First-principles data

[DFT (r2SCAN)] BaAu2AlSn (space group P4/nmm): N(E) within ~0.4 eV of E_F = 0.444 states/eV per atom
[vdW-DF3-opt1] BaZnSe2 (space group Pnma), (001) slab, 22.8 Å film: calculated minimum direct band gap = 1.589 eV